Calculations on the Ge + Sr system (two neutral atoms in free space) (lowest electronic state found, the interaction energy over the bare nuclei's repulsion) with scalar-relativistic r²SCAN (remark: not checked against measurements) yield a ratio of the interatomic potential to the unscreened nuclear Coulomb repulsion at 2.2 Å of 6.22e-05, a ratio of the interatomic potential to the unscreened nuclear Coulomb repulsion at 2.4 Å of -9.48e-05 and a ratio of the interatomic potential to the unscreened nuclear Coulomb repulsion at 2.6 Å of -0.000220. With RPBE//rev-vdW-DF2, we obtain for the reaction Zn(C2H5)* + MoOF4* → Zn(C2H5)F* + MoOF3* on Mo(110) (remark: this method puts whole depositions too far uphill) a reaction energy at infinite separation of the adsorbed species of 0.11 eV. With optB88-vdW//rev-vdW-DF2, we obtain for dissociation of adsorbed Nb(CH₃)₂ into Nb(CH₂)(CH₃)* and H* on Si-terminated NbSi₂(101̄2) (remark: this method puts whole depositions too far uphill; a bond is so stretched that an adsorbate may be little more than its pieces) a reaction energy at infinite separation of the adsorbed species of -0.24 eV. Calculations on YGa₆ in P4/nbm (r2SCAN structure) with GGA-PBEsol yield a product of bulk resistivity and electron mean free path for current along a, with constant mean free path of 20.1 ×10⁻¹⁶ Ω m², a product of bulk resistivity and electron mean free path for current along c, with constant mean free path of 46.5 ×10⁻¹⁶ Ω m² and a ρλ (constant λ, from direction-averaged σ) of 24.8 ×10⁻¹⁶ Ω m². With r²SCAN, we obtain for Ta-doped β-Ga₂O₃ (C2/m, 8.33% of Ga sites substituted, 3.2×10²¹ cm⁻³) (periodic array of neutral dopants, site beside 6 O, at the undoped r2SCAN lattice, no spin-orbit coupling) (remark: not checked against measurements; dopant states pin the Fermi level, so the carrier count is an estimate) an EV(doped) − EV(undoped) with the host cores aligned of -0.157 eV, a valence-band-edge spectral weight after doping of 92 %, a proportion of the VBM wavefunction residing on Ta of 0.2 %, a minority-minus-majority spin splitting of the valence band maximum (VBM) of 0.006 eV, a ΔE_CBM (doped minus undoped, host cores aligned) of 0.048 eV and an unfolded spectral weight of the conduction band minimum of 84 %. With harmonic transition-state theory on r²SCAN+rVV10//rev-vdW-DF2, we obtain for the Langmuir–Hinshelwood reaction PtCl₂(CO)₂* + SiCl₃* → PtCl(CO)₂* + SiCl₄* on the Si termination of PtSi(011) (axis convention b < a < c) (remark: the same calculation in rev-vdW-DF2 missed its lab check on barriers; a bond is so stretched that an adsorbate may be little more than its pieces; further bonds break past the saddle) a log10 kb (s⁻¹ per site, unit coverages) at 300 °C of 10.6. With LDA, we obtain for lanthanum-doped Hf₀.₅Zr₀.₅O₂, monoclinic P21/c polymorph, 6.25% cation-site substitution, 1.56% of O sites vacant as compensation (clamped to the polar phase's (001) plane at -2% biaxial strain, in its own lowest orientation, one quasi-random Hf15Zr15La2O63 cell) (remark: not checked against measurements) a pseudocubic lattice parameter, shortest axis of 4.922 Å, an intermediate pseudocubic lattice parameter of 5.121 Å and a pseudocubic long-axis length of 5.311 Å. With r²SCAN+rVV10, we obtain for Re2 cluster adsorbed on clean alpha-Al₂O₃(0001) (lowest flat-lying form) (remark: the flat form isn't level) a shortest Re-Re distance in the cluster of 2.15 Å, a d_min(O_surf) of 2.09 Å, a cluster charge by Bader (QTAIM) partitioning of 0.02 e, a ms of the cluster (Hirshfeld, net) of 0.2 μ_B and an energy to detach the cluster from the support with its shape held frozen (positive if bound) of 4.28 eV.